Computed values

crystal; space group; system; method; remark; result
V2Se3; Cm, monoclinic; Mn on the vanadium site (site 2 of 3), on 1 of 12 sublattice sites; vdW-DF2; -; "net spin moment of the cell 26 μB; largest spin moment on one atom 4.067 μB"
GaFeCaO4; Cmcm, orthorhombic; Co on the Fe site, on 1 of 6 sublattice sites; DFT-PBEsol; -; "net spin moment of the cell 1 μB; largest spin moment on one atom 3.637 μB"
Zr3GeO8; I-42m, tetragonal; Re on the Zr site (4-fold site), on 1 of 12 sublattice sites; DFT (LDA); -; "net spin moment of the cell 0.999 μB; largest spin moment on one atom 0.739 μB"
Sc6RuCo; I4/mmm; neutral Sc vacancy (4-fold site), 32-atom cell; HISS; doubtful; net spin moment of the cell 9.006 μB